Computed values

compound; system; functional; remark; vacancy-assisted diffusion activation energy measured from the Ni self-diffusion value (difference of migration barriers, less the binding to the vacancy) [eV]
substitutional beryllium on an nickel site in a-Ni₅₅W₄₅; site average; r²SCAN; "this method missed its lab check; a learned potential made the glass; only 2 sites gave a value; sites were chosen for an easy hop of the host's atom"; 0.04